amorphous InGaZnO4, In atom (bonded to 6 O; 3.24 Å from the defect) at interstitial H (charge -1; as a hydroxyl; nearest metals Zn at 2.3 Å, Ga at 2.5 Å, Zn at 2.8 Å, Ga at 2.9 Å and Ga at 3.2 Å) by HSE06 on r2SCAN geometries (remark: such values missed their lab check, which had only other elements; a learned potential made the glass; it may ionize in a larger cell; metals trap two of the electrons, and in HSE06 such forms are almost never as stable as charge +1; includes a lasting rearrangement of the glass) → ¹¹⁵In quadrupole coupling C_Q (eQV_zz/h) 243 MHz